Calculated properties

RPBE ΔSCF on r²SCAN+rVV10 geometries gives a surface Ru atom (bonded to H and 9 Ru, and to Si of the adsorbate; 0.1 Å above the adsorbate-free surface's top heavy atom; one of 2 alike) beside reacted SiH2(NHtBu)2 (split into C8H21N2Si (on Ru) and H (on Ru)) on Ru(0001) (clean surface) (coverage = 0.63/nm2) (remark: its lab check passed, but had no case like this; other products may be lower) a Ru 3d5/2 BE (vs. EF, one-point calibration to experiment) of 279.62 eV and a XPS chemical shift of Ru 3d5/2 from the substrate component of -0.37 eV.

GGA-PBEsol predicts that a (100) superlattice of rutile TiO2 and SnO2 (2 and 2 cation planes in turn, stress-free) (remark: not checked against measurements) has an energy with respect to 0.5 rutile TiO2 + 0.5 rutile SnO2 of 65.8 meV per formula unit.

optB88-vdW on rev-vdW-DF2 geometries predicts that an ordered monolayer of the amine C10H6F17N (R-NH2 → RNH2*, R = 1H,1H,2H,2H-perfluorodecyl) on pristine α-Al2O3(0001) (Γ = 3.41 molecules nm⁻², 2/cell) (remark: not checked against measurements) has a ΔE_rxn per molecule (vs uncoated surface + gas, negative if favourable) of -2.88 eV.

a collision-limit estimate on CCSD(T)//PBE0-D3(BJ) predicts that the gas-phase reaction Ru(PhEt)(C4H6) → Ru(C4H6) + PhEt (C4H6: butadiene, PhEt: ethylbenzene) (remark: not checked against measurements) has a log10 of the upper limit to the high-pressure-limit rate constant (s⁻¹) at 200 °C of -17.0, a log10 of the upper limit to the high-pressure-limit rate constant (s⁻¹) at 300 °C of -10.5 and a log10 of the upper limit to the high-pressure-limit rate constant (s⁻¹) at 400 °C of -6.0.

harmonic transition-state theory on optB88-vdW//rev-vdW-DF2 gives the reaction Al(CH3CH(CH2)CH3)2(Cp)* → Al(CH3CH(CH2)CH3)(Cp)* + CH3CH(CH2)CH3* on Al-terminated θ-CuAl2(001) (remark: the same calculation in rev-vdW-DF2 missed its lab check on barriers) a base-10 logarithm of the forward reaction rate constant in s⁻¹ at 200 °C of 9.6, a base-10 logarithm of the forward reaction rate constant in s⁻¹ at 300 °C of 10.3, a base-10 logarithm of the forward reaction rate constant in s⁻¹ at 400 °C of 10.7 and a log10 of the reactive uptake coefficient per gas-surface collision at T = 300 °C of 0.0.

r²SCAN-D4/SMD//B3LYP-D4 gives OH⁻-mediated Ge–Si bond scission in the SiGe model cluster GeF3-SiH3 in water (microsolvated by 3 extra waters, 1 mol/L etchant, associative route) (remark: this method missed its lab check; ωB97M-V's barriers for Ge and SiGe are far above those from measured etch rates) a Gibbs energy of activation at 25 °C taken as the largest increase from the reactants or any preceding minimum of 140.8 kJ/mol and a log10 of the per-bond transition state theory rate in s⁻¹ at 25 °C in 1 M etchant of -11.9.

harmonic transition-state theory on rev-vdW-DF2 gives the reaction CH2NH* → CHNH* + H* on Si-terminated MnP-type RhSi(011) (axes b < a < c) (remark: this method missed its lab check on barriers) a base-10 logarithm of the forward reaction rate constant in s⁻¹ at 200 °C of 7.0, a base-10 logarithm of the forward reaction rate constant in s⁻¹ at 300 °C of 8.1, a base-10 logarithm of the forward reaction rate constant in s⁻¹ at 400 °C of 8.9, a log10(k_rev/s⁻¹) at 300 °C, per site at unit coverages of 7.7 and a log10 of the reactive uptake coefficient per gas-surface collision at T = 300 °C of 0.0.

r²SCAN-D4//PBE0-D3(BJ) predicts that the gas-phase reaction IrCl3 + NH3 → IrCl2(NH2) + HCl (remark: not checked against measurements; the products need a change of spin; the barrier from the reactants' complex may be much higher) has a HTS − ΣH(separated reactants) at 298 K, one step of 4.0 kJ/mol.